compound & system & functional & remark & free-surface segregation energy from its most stable form, off the lattice sites beside an empty Co site, in bulk CoSi2 (negative if bound) (solute on the Si3N4 fracture surface) [eV] \\
\hline
Mg substituting for Co at the coincidence interface of Si-terminated CoSi2(111) with β-Si3N4(0001) & one solute atom per 0.49 nm², matched at 4:1 surface cells, rotated by 0°, Si3N4 strained by -1.2% and -1.2% & r²SCAN & not checked against measurements; an idealized interface, with no sites tried inside the Si3N4; depends on the coverage, as the cell is narrow; the fracture surfaces are metastable; includes a transfer of charge that parted faces wouldn't have & -3.29 \\